Computed values

## boron nitride (BN) (F-43m), Cu replacing B, charge +1, spin 3/2, about Td symmetry, nucleus: N with 3 B at 1.54 Å and 1 Cu at 1.80 Å, 1.8 Å from the atom with the most spin, mean of 4 alike
DD-PBE0 on HSE06 geometries results
¹⁴N isotropic hyperfine coupling constant: 5.92 MHz
¹⁴N anisotropic hyperfine constant b (A∥ = a + 2b): 6.66 MHz
¹⁴N quadrupole coupling constant e²qQ/h: 1.34 MHz
Voronoi spin population of the atom: 0.376 electrons

## wurtzite AlN (P63mc), Cr on Al's site, charge +2, spin 1/2, about Cs symmetry, nucleus: N with 1 Cr at 1.80 Å and 3 Al at 1.97 to 1.99 Å, 1.8 Å from the atom with the most spin, mean of 2 alike
PBEsol on HSE06 geometries results
¹⁴N isotropic hyperfine coupling constant: -3.22 MHz
¹⁴N anisotropic hyperfine constant b (A∥ = a + 2b): 2.13 MHz
¹⁴N quadrupole coupling constant e²qQ/h: -0.77 MHz
Voronoi spin population of the atom: 0.004 electrons

## wurtzite GaN (P6₃mc, hexagonal), vacancy–In defect pair (V(N)–In(Ga)), charge 0, spin 1/2, about Cs symmetry, nucleus: N with 4 Ga at 1.94 to 1.95 Å, 5.05 Å from the atom with the most spin, mean of 2 alike
r²SCAN on HSE06 geometries results
remark: in a test radical the isotropic part was over 25% off the all-electron value
¹⁴N isotropic hyperfine coupling constant: 22.4 MHz
¹⁴N anisotropic hyperfine constant b (A∥ = a + 2b): 1.96 MHz